formula & symmetry & case & functional & remark & result \\
\hline
LaLuY2O6 & Pm & -0.5% [100] uniaxial strain & PET-OMAD-S (machine-learned potential) & doubtful: it relaxed to a cell whose proportions differ from the given one's by over 8% & strain energy Es 0.124 meV per atom; tension-positive uniaxial stress -0.457 GPa \\
Al5NPAs3 & Cm & - & r²SCAN & - & mean shortest distance from Al to any other atom 2.133 Å \\